| Compound | Space group | Case | Functional | Remark | Result |
|---|---|---|---|---|---|
| BaSr2(AsO4)2 | R-3m | holes | r2SCAN+SOC | The holes are so heavy that they may hop rather than move in bands, which the calculation assumes | maximum power factor per unit relaxation time (PF/τ) at 300 K 16 ×10¹⁰ W/(m K² s); maximum power factor per unit relaxation time (PF/τ) at 600 K 19 ×10¹⁰ W/(m K² s); maximum power factor per unit relaxation time (PF/τ) at 900 K 20 ×10¹⁰ W/(m K² s) |
| K2NiF4-type K₂ZnF₄ | - | free holes | HSE06+SOC | - | maximum power factor per unit relaxation time (PF/τ) at 300 K 8.4 ×10¹⁰ W/(m K² s); maximum power factor per unit relaxation time (PF/τ) at 600 K 32 ×10¹⁰ W/(m K² s); maximum power factor per unit relaxation time (PF/τ) at 900 K 50 ×10¹⁰ W/(m K² s) |
| TiSi2O6 | C2/c | electrons | HSE06+SOC | The electrons are so heavy that they may hop rather than move in bands, which the calculation assumes | maximum power factor per unit relaxation time (PF/τ) at 300 K 7.9 ×10¹⁰ W/(m K² s); maximum power factor per unit relaxation time (PF/τ) at 600 K 7.9 ×10¹⁰ W/(m K² s); maximum power factor per unit relaxation time (PF/τ) at 900 K 7.4 ×10¹⁰ W/(m K² s) |
| BaLaCuTeS2 | Cmcm | electrons | HSE06+SOC | - | maximum power factor per unit relaxation time (PF/τ) at 300 K 4.0 ×10¹⁰ W/(m K² s); maximum power factor per unit relaxation time (PF/τ) at 600 K 11 ×10¹⁰ W/(m K² s); maximum power factor per unit relaxation time (PF/τ) at 900 K 19 ×10¹⁰ W/(m K² s) |
| MgBe₂Te₃ | #9 | conduction electrons | r2SCAN+SOC | - | largest ratio of power factor to scattering time at 300 K with a thermopower of at least 100 μV/K in magnitude 2.9 ×10¹⁰ W/(m K² s); largest ratio of power factor to scattering time at 600 K with a thermopower of at least 100 μV/K in magnitude 22 ×10¹⁰ W/(m K² s) |
| Sc₂GeO₅ | #15 | conduction electrons | HSE06+SOC | - | maximum power factor per unit relaxation time (PF/τ) at 300 K 4.1 ×10¹⁰ W/(m K² s); maximum power factor per unit relaxation time (PF/τ) at 600 K 9.5 ×10¹⁰ W/(m K² s); maximum power factor per unit relaxation time (PF/τ) at 900 K 13 ×10¹⁰ W/(m K² s) |
| Rh2O3(II)-type Ga₂O₃ | - | conduction electrons | HSE06+SOC | - | maximum power factor per unit relaxation time (PF/τ) at 300 K 2.1 ×10¹⁰ W/(m K² s); maximum power factor per unit relaxation time (PF/τ) at 600 K 5.7 ×10¹⁰ W/(m K² s); maximum power factor per unit relaxation time (PF/τ) at 900 K 10 ×10¹⁰ W/(m K² s) |
| LaTiAsO₂ | #63 | free holes | r2SCAN+SOC | The undoped crystal's own electrons and holes change the coefficient by 10 μV/K or more up to 10¹⁹ per cm³ at 300 K, up to 10²⁰ at 600 K and up to 10²⁰ at 900 K, and the second set's often at heavier doping and lower temperature too. Those values, of which some even have their sign reversed, hang on the overlap, and on giving electrons and holes the same relaxation time. r2SCAN can close a real gap. HSE06 gives these bands a gap of 0.04 eV | maximum power factor per unit relaxation time (PF/τ) at 300 K 4.3 ×10¹⁰ W/(m K² s); maximum power factor per unit relaxation time (PF/τ) at 600 K 8.2 ×10¹⁰ W/(m K² s); maximum power factor per unit relaxation time (PF/τ) at 900 K 8.3 ×10¹⁰ W/(m K² s) |
| HgGeSe | #12 | conduction electrons | r2SCAN+SOC | The undoped crystal's own electrons and holes change the coefficient by 10 μV/K or more up to 10²¹ per cm³ at 300 K, up to 10²¹ at 600 K and up to 10²¹ at 900 K, and the second set's often at heavier doping and lower temperature too. Those values hang on the overlap, and on giving electrons and holes the same relaxation time. r2SCAN can close a real gap. HSE06 gives these bands no gap | maximum power factor per unit relaxation time (PF/τ) at 300 K 4.3 ×10¹⁰ W/(m K² s); maximum power factor per unit relaxation time (PF/τ) at 600 K 16 ×10¹⁰ W/(m K² s); maximum power factor per unit relaxation time (PF/τ) at 900 K 31 ×10¹⁰ W/(m K² s) |
| Li₂AlO(BO₃) | #14 | conduction electrons | r2SCAN+SOC | - | maximum power factor per unit relaxation time (PF/τ) at 300 K 3.2 ×10¹⁰ W/(m K² s); maximum power factor per unit relaxation time (PF/τ) at 600 K 8.8 ×10¹⁰ W/(m K² s); maximum power factor per unit relaxation time (PF/τ) at 900 K 16 ×10¹⁰ W/(m K² s) |
| In₃AsTe₃ | #8 | conduction electrons | HSE06+SOC | - | largest ratio of power factor to scattering time at 600 K with a thermopower of at least 100 μV/K in magnitude 3.1 ×10¹⁰ W/(m K² s); largest ratio of power factor to scattering time at 900 K with a thermopower of at least 100 μV/K in magnitude 7.1 ×10¹⁰ W/(m K² s) |
| Y₃TaO₇ | #63 | free holes | r2SCAN+SOC | - | maximum power factor per unit relaxation time (PF/τ) at 300 K 7.6 ×10¹⁰ W/(m K² s); maximum power factor per unit relaxation time (PF/τ) at 600 K 19 ×10¹⁰ W/(m K² s); maximum power factor per unit relaxation time (PF/τ) at 900 K 26 ×10¹⁰ W/(m K² s) |
| CdAlSbS | #160 | free holes | HSE06+SOC | - | largest ratio of power factor to scattering time at 900 K with a thermopower of at least 100 μV/K in magnitude 18 ×10¹⁰ W/(m K² s) |
| Ba₂CaWN₄ | #70 | conduction electrons | r2SCAN+SOC | - | maximum power factor per unit relaxation time (PF/τ) at 300 K 13 ×10¹⁰ W/(m K² s); maximum power factor per unit relaxation time (PF/τ) at 600 K 27 ×10¹⁰ W/(m K² s); maximum power factor per unit relaxation time (PF/τ) at 900 K 32 ×10¹⁰ W/(m K² s) |
| Ca₂NI | #194 | conduction electrons | HSE06+SOC | - | maximum power factor per unit relaxation time (PF/τ) at 300 K 14 ×10¹⁰ W/(m K² s); maximum power factor per unit relaxation time (PF/τ) at 600 K 35 ×10¹⁰ W/(m K² s); maximum power factor per unit relaxation time (PF/τ) at 900 K 57 ×10¹⁰ W/(m K² s) |
| GeAsTe₃ | #162 | conduction electrons | r2SCAN+SOC | The undoped crystal's own electrons and holes change the coefficient by 10 μV/K or more up to 10¹⁸ per cm³ at 600 K and up to 10¹⁹ at 900 K, and the second set's often at heavier doping and lower temperature too. Those values hang on the gap, and on giving electrons and holes the same relaxation time. r2SCAN usually makes a gap too narrow. HSE06 gives these bands a gap of 0.53 eV | maximum power factor per unit relaxation time (PF/τ) at 300 K 9.8 ×10¹⁰ W/(m K² s); maximum power factor per unit relaxation time (PF/τ) at 600 K 28 ×10¹⁰ W/(m K² s); maximum power factor per unit relaxation time (PF/τ) at 900 K 46 ×10¹⁰ W/(m K² s) |
| elpasolite Rb2NaAlF6 | Fm-3m | holes | r2SCAN+SOC | The holes are so heavy that they may hop rather than move in bands, which the calculation assumes | maximum power factor per unit relaxation time (PF/τ) at 300 K 22 ×10¹⁰ W/(m K² s); maximum power factor per unit relaxation time (PF/τ) at 600 K 21 ×10¹⁰ W/(m K² s); maximum power factor per unit relaxation time (PF/τ) at 900 K 19 ×10¹⁰ W/(m K² s) |
| BaSrAg₂Se₂F₂ | #99 | free holes | r2SCAN+SOC | - | maximum power factor per unit relaxation time (PF/τ) at 300 K 7.2 ×10¹⁰ W/(m K² s); maximum power factor per unit relaxation time (PF/τ) at 600 K 20 ×10¹⁰ W/(m K² s); maximum power factor per unit relaxation time (PF/τ) at 900 K 31 ×10¹⁰ W/(m K² s) |
| SiTe | Cm | holes | r2SCAN+SOC | The undoped crystal's own electrons and holes change the coefficient by 10 μV/K or more up to 10¹⁸ per cm³ at 600 K and up to 10¹⁹ at 900 K, and the second set's often at heavier doping and lower temperature too. Those values, of which some even have their sign reversed, hang on the gap, and on giving electrons and holes the same relaxation time. r2SCAN usually makes a gap too narrow. HSE06 gives these bands a gap of 0.92 eV | maximum power factor per unit relaxation time (PF/τ) at 300 K 14 ×10¹⁰ W/(m K² s); maximum power factor per unit relaxation time (PF/τ) at 600 K 30 ×10¹⁰ W/(m K² s); maximum power factor per unit relaxation time (PF/τ) at 900 K 49 ×10¹⁰ W/(m K² s) |
| BaIn₂(P₂O₇)₂ | #15 | conduction electrons | HSE06+SOC | - | maximum power factor per unit relaxation time (PF/τ) at 300 K 2.9 ×10¹⁰ W/(m K² s); maximum power factor per unit relaxation time (PF/τ) at 600 K 8.0 ×10¹⁰ W/(m K² s); maximum power factor per unit relaxation time (PF/τ) at 900 K 14 ×10¹⁰ W/(m K² s) |
| Bi₂Ge₂S₅ | #164 | conduction electrons | HSE06+SOC | - | maximum power factor per unit relaxation time (PF/τ) at 300 K 2.4 ×10¹⁰ W/(m K² s); maximum power factor per unit relaxation time (PF/τ) at 600 K 11 ×10¹⁰ W/(m K² s); maximum power factor per unit relaxation time (PF/τ) at 900 K 23 ×10¹⁰ W/(m K² s) |
| BaMg₂O₃ | #71 | free holes | HSE06+SOC | - | largest ratio of power factor to scattering time at 300 K with a thermopower of at least 100 μV/K in magnitude 5.6 ×10¹⁰ W/(m K² s) |
| CsPbBr3 | P4/mbm | electrons | r2SCAN+SOC | - | maximum power factor per unit relaxation time (PF/τ) at 300 K 1.8 ×10¹⁰ W/(m K² s); maximum power factor per unit relaxation time (PF/τ) at 600 K 5.5 ×10¹⁰ W/(m K² s); maximum power factor per unit relaxation time (PF/τ) at 900 K 12 ×10¹⁰ W/(m K² s) |
| AgInO(SeO4) | C2/c | electrons | HSE06+SOC | - | maximum power factor per unit relaxation time (PF/τ) at 300 K 2.5 ×10¹⁰ W/(m K² s); maximum power factor per unit relaxation time (PF/τ) at 600 K 6.8 ×10¹⁰ W/(m K² s); maximum power factor per unit relaxation time (PF/τ) at 900 K 12 ×10¹⁰ W/(m K² s) |
| Ag₂HgGeSe₃S | #8 | free holes | r2SCAN+SOC | The undoped crystal's own electrons and holes change the coefficient by 10 μV/K or more up to 10¹⁹ per cm³ at 600 K and up to 10²⁰ at 900 K, and the second set's often at heavier doping and lower temperature too. Those values, of which some even have their sign reversed, hang on the gap, and on giving electrons and holes the same relaxation time. r2SCAN usually makes a gap too narrow. HSE06 gives these bands a gap of 0.82 eV | largest ratio of power factor to scattering time at 300 K with a thermopower of at least 100 μV/K in magnitude 11 ×10¹⁰ W/(m K² s) |
| Li₃RhH₄ | #63 | free holes | r2SCAN+SOC | The undoped crystal's own electrons and holes change the coefficient by 10 μV/K or more up to 10¹⁹ per cm³ at 600 K and up to 10²⁰ at 900 K, and the second set's often at heavier doping and lower temperature too. Those values, of which some even have their sign reversed, hang on the gap, and on giving electrons and holes the same relaxation time. r2SCAN usually makes a gap too narrow. HSE06 gives these bands a gap of 1.00 eV | maximum power factor per unit relaxation time (PF/τ) at 300 K 67 ×10¹⁰ W/(m K² s); maximum power factor per unit relaxation time (PF/τ) at 600 K 110 ×10¹⁰ W/(m K² s); maximum power factor per unit relaxation time (PF/τ) at 900 K 130 ×10¹⁰ W/(m K² s) |
| In₂Se₃ | #44 | free holes | HSE06+SOC | - | maximum power factor per unit relaxation time (PF/τ) at 300 K 11 ×10¹⁰ W/(m K² s); maximum power factor per unit relaxation time (PF/τ) at 600 K 21 ×10¹⁰ W/(m K² s); maximum power factor per unit relaxation time (PF/τ) at 900 K 28 ×10¹⁰ W/(m K² s) |
| PtP₂O₇ | #14 | conduction electrons | HSE06+SOC | - | largest ratio of power factor to scattering time at 300 K with a thermopower of at least 100 μV/K in magnitude 8.5 ×10¹⁰ W/(m K² s) |
| BaCdS₂ | #62 | conduction electrons | r2SCAN+SOC | - | maximum power factor per unit relaxation time (PF/τ) at 300 K 2.3 ×10¹⁰ W/(m K² s); maximum power factor per unit relaxation time (PF/τ) at 600 K 6.5 ×10¹⁰ W/(m K² s); maximum power factor per unit relaxation time (PF/τ) at 900 K 12 ×10¹⁰ W/(m K² s) |
| La₃PtGa₅O₁₄ | #150 | conduction electrons | HSE06+SOC | The electrons are so heavy that they may hop rather than move in bands, which the calculation assumes | maximum power factor per unit relaxation time (PF/τ) at 300 K 7.0 ×10¹⁰ W/(m K² s); maximum power factor per unit relaxation time (PF/τ) at 600 K 12 ×10¹⁰ W/(m K² s); maximum power factor per unit relaxation time (PF/τ) at 900 K 13 ×10¹⁰ W/(m K² s) |
| In2GeTe4 | I-4 | electrons | r2SCAN+SOC | The undoped crystal's own electrons and holes change the coefficient by 10 μV/K or more up to 10¹⁸ per cm³ at 600 K and up to 10¹⁹ at 900 K, and the second set's often at heavier doping and lower temperature too. Those values hang on the gap, and on giving electrons and holes the same relaxation time. r2SCAN usually makes a gap too narrow. HSE06 gives these bands a gap of 0.99 eV | maximum power factor per unit relaxation time (PF/τ) at 300 K 18 ×10¹⁰ W/(m K² s); maximum power factor per unit relaxation time (PF/τ) at 600 K 45 ×10¹⁰ W/(m K² s); maximum power factor per unit relaxation time (PF/τ) at 900 K 67 ×10¹⁰ W/(m K² s) |
| Ca₅MgSe₆ | #12 | conduction electrons | HSE06+SOC | - | maximum power factor per unit relaxation time (PF/τ) at 300 K 10 ×10¹⁰ W/(m K² s); maximum power factor per unit relaxation time (PF/τ) at 600 K 28 ×10¹⁰ W/(m K² s); maximum power factor per unit relaxation time (PF/τ) at 900 K 48 ×10¹⁰ W/(m K² s) |